With DFT-r2SCAN, we obtain for Cu$_2$BaO$_3$ (1 0 1) [Cmmm] (Cu2BaO3-terminated, with Cu2BaO3 beneath) an E$_{CBM}$ − E$_{SS}$ (lowest unoccupied surface state) of 0.40 eV and a mean of the two principal surface stresses (tension positive) of 0.8 N/m.
With DFT-r2SCAN, we obtain for Zn$_2$Na$_2$O$_3$ (0 1 0) [P2$_1$/c] (Na-terminated, with Zn beneath) a specific surface energy of 0.9 J m⁻².
With DFT-HSE06, we obtain for magnesium replacing gallium in defect chalcopyrite zinc gallium telluride [I$\bar{4}$] (crystallographic site 2c, frac. coords. [0, 0.5, 0.25]) a (0/-1) acceptor level above the valence band of 0.05 eV and a (0/-1) acceptor level below the conduction band of 1.76 eV.
Calculations on BaCrP$_2$O$_8$ (1 0 0) [C2/m] (O-terminated, with O beneath) with DFT-r2SCAN yield a mean of the two principal surface stresses (tension positive) of 2.2 N/m.
With r²SCAN+rVV10 with HSE06 band edges, we obtain for aluminum replacing tellurium in β-tellurium dioxide (in the growth regime where the defect forms most readily) (remark: further charges may be stable) a defect formation energy of the 0 charge state for E$_F$ at the valence band edge of 2.63 eV and a defect formation energy of the -1 charge state for E$_F$ at the valence band edge of 3.52 eV.
With DFT-HSE06, we obtain for the silicon-gallium pair (Si$_{C}$–Ga$_{Si}$) in 4H-silicon carbide [P6$_3$mc] (remark: Ga_Si–Si_C can rearrange into a lower defect) a pair binding energy ((Ga$_{Si}$–Si$_{C}$)[0] from Ga$_{Si}$[-1] + Si$_{C}$[+1], positive means attraction) of 0.91 eV and a pair binding energy ((Ga$_{Si}$–Si$_{C}$)[-1] from Ga$_{Si}$[-1] + Si$_{C}$[0], positive means attraction) of -0.21 eV.
With r²SCAN+rVV10 with HSE06 band edges, we obtain for niobium replacing molybdenum in P-phase copper(I) tetrathiomolybdate (in the growth regime where the defect forms most readily) a defect formation energy of the 0 charge state for E$_F$ at the valence band edge of 0.57 eV and a defect formation energy of the -1 charge state for E$_F$ at the valence band edge of 1.33 eV.
Calculations on Zn$_3$Ni$_2$La$_4$ (1 0 0) [P2/m] (terminated by a half layer of Zn, with La beneath) with DFT-r2SCAN yield an out-of-plane displacement of outer zinc atoms (positive away from the slab centre) of -0.43 Å.
With DFT-r2SCAN, we obtain for Fe$_4$YGe$_2$ (1 1 0) [P4$_2$/mnm] (terminated by 2 Fe, with Fe$_2$Ge beneath and, on the other side, Y$_2$Ge$_2$-terminated, with 2 Fe beneath) a surface energy averaged over both terminations of 1.64 J m⁻² and an average tensile surface stress (τ$_{11}$ + τ$_{22}$)/2 of 0.9 N/m.
With DFT-HSE06, we obtain for GaLaTeO$_6$ (10$\bar{1}$0) [P$\bar{3}$1c] (terminated by Ga (out of GaTe), with a half layer of O, a half layer of O, Te (out of GaTe) and La$_2$O$_4$ beneath, from the bulk band edges) an ionization energy of 8.1 eV.
Calculations on an oxygen vacancy defect in CaGeB$_2$O$_6$ [R$\bar{3}$] with DFT-HSE06 (remark: further charges may be stable) yield a (+2/0) transition level above the valence band of 3.78 eV, a (+2/0) transition level below the conduction band of 2.92 eV, a (0/-2) transition level above the valence band of 5.90 eV and a (0/-2) transition level below the conduction band of 0.80 eV.
With DFT-HSE06, we obtain for the vacancy-arsenic pair (Vac$_{Si}$–As$_{Si}$) in quartz (silicon dioxide) [P3$_2$21] (remark: As_Si–v_Si(-3) may not be converged; As_Si–v_Si(-5) can rearrange into a lower defect; the host may rearrange around As_Si–v_Si(-5); As_Si–v_Si(-5) may not be converged) a (-3/-5) transition level above the valence band of 6.91 eV and a (-3/-5) transition level below the conduction band of 0.88 eV.